Calculated properties

According to MS2, a neutral Nb vacancy (V_Nb) (next to 6 Se) in hexagonal NbSSe [P-6m2, hexagonal] (24 atoms per supercell, pure elements as reference) (remark: doubtful: it includes the strain energy of another functional's geometry) has a defect formation energy of 4.33 eV.
At the PBEsol level, InAlN2 [Pna21] shows a formation energy of -0.76 eV per atom.
According to PBE, L11 CuPt (10-10) [R-3m, rhombohedral] (4.7 Å thick layer) has a ⟨dNN⟩ of 2.562 angstrom, a slab thickness d between the centres of the outermost atoms of 3.756 angstrom and a shortest interatomic distance d_min of 2.509 angstrom.
According to r2SCAN, a neutral S vacancy (Vac_S) (site 4 of 4) in orthorhombic S8VW3 [Pmm2, orthorhombic] (24 atoms per supercell, pure elements as reference) (remark: doubtful: it includes the strain energy of another functional's geometry) has a defect formation energy of 3.16 eV.
According to PBEsol, orthorhombic Ge2LaTi [Cmcm, orthorhombic] has a volume per atom of 21.0 Å³/atom.
According to PBEsol, N on the O site (N_O) in tetragonal CsO6Os2 [I41/amd, tetragonal] (1-in-24 replacement) (remark: doubtful: the average over energy may be far from the value at the Fermi level itself, and can even change the other way) has an average DOS within approximately ±0.4 eV of the Fermi level of 0.525 states/eV per atom.
According to PBEsol, the (001) surface of WCr2Si6 [C222] (12.8 Å film) (remark: doubtful) has an E_surf of 2.11 J m-2.
According to r2SCAN, a neutral O vacancy (V_O) (1-fold site) in tetragonal perovskite O3PbTi (30 atoms per supercell, pure elements as reference) (remark: doubtful: it includes the strain energy of another functional's geometry) has a defect formation energy of 5.60 eV.
According to optB88-vdW, triclinic S2SeSn2Te [P1, triclinic] has an average DOS within approximately ±0.4 eV of the Fermi level of 0.171 states/eV per atom.
At the MACE-MPA-0 (machine-learned potential) level, monoclinic AsBGaN [Cm, monoclinic] shows a K0 of 93 GPa.
According to LDA, Cd4STeSe2 [Pm] has a volume per atom of 27.8 Å³/atom.
According to SevenNet-0 (machine-learned potential), Ti on the Ga site (Ti_Ga) (site 1 of 2) in trigonal Ga2InP3 [P3m1, trigonal] (1-in-8 replacement) has a substitutional energy of -0.31 eV.